Compound, Symmetry, Case, Method, Result
Li2AlBTe4, "I-4, no. 82", -, B3LYP, net magnetic moment μ 0.00 Bohr magnetons per atom
WAl2C2, "P63/mmc, no. 194", -, hybrid DFT (HSE06), heat of formation 0.01 eV/atom
SrCaPbMoO6, "Pc, no. 7", -, "Meep, on r2SCAN with the gap of HSE06", extinction ratio of the wire grid at 248 nm 25.5 dB; TM transmittance of the wire-grid polarizer at 248 nm 49 %
RbCuSe, "P-6m2, no. 187", -, r2SCAN+rVV10, B0 41 GPa
AcCd2Al2, I4/mmm, -, DFT (r2SCAN), B0 64 GPa
Cs2Si2Te2S3, "P213, no. 198", temperature: 300, "Boltzmann equation in PET-MAD, on a structure that the potential relaxed and DFT didn't", MLIP-predicted mean relative line width of the phonon modes at 300 K from the Peierls-Boltzmann equation 9.51 %
Rb2Ba4Sn7Sb2O24, "P-1, no. 2", -, DFT (r2SCAN), B0 85 GPa
La3Cu3Bi4, "I-43d, no. 220", "temperature: 900, bands: hse06, carriers: holes, doping: 19", "strained cells' levels (r2SCAN, without spin-orbit coupling)", hole deformation potential Ξh 1.4 eV
LiBe3Al4B4, "P-43m, no. 215", -, DFT (r2SCAN), atomic volume 10.5 A^3/atom
CaCu2Al, "P63/mmc, no. 194", -, DFT (r2SCAN), density ρ 4.21 g cm⁻³; ΔE vs. competing phases -12 meV atom⁻¹; E_coh 3.65 eV/atom; density of states at the Fermi level 0.39 per eV per atom
Nb2GaC MAX phase, P63/mmc, (10-11) surface, DFT (r2SCAN), γ_surf 2.25 J/m²
Tl2Hg5Te8, "I-4m2, no. 119", -, r2SCAN+rVV10, heat of formation -0.15 eV/atom
MgNi2Al, "Fm-3m, no. 225", -, DFT (r2SCAN), heat of formation -0.40 eV/atom
TlAsO3, "P21/c, no. 14", -, hybrid DFT (HSE06), calculated band-gap energy 4.20 eV
TlLaO2, "R-3m, no. 166", -, r2SCANh, calculated direct band gap 2.82 eV; calculated SOC-corrected band gap 2.69 eV; density ρ 8.09 g cm⁻³; ΔE vs. competing phases 122 meV atom⁻¹
AlBPN, "R3m, no. 160", -, DFT (r2SCAN), B0 176 GPa